First-principles data

Q: What does r2SCAN meta-GGA give for orthorhombic Dy6Fe2In in #71?
A: The volume per atom is 25.7 Å³/atom.

Task: estimate the HSE06 hybrid DFT result for triclinic AgZn3GaS5 in #1.
Answer: volume per atom 20.7 Å³/atom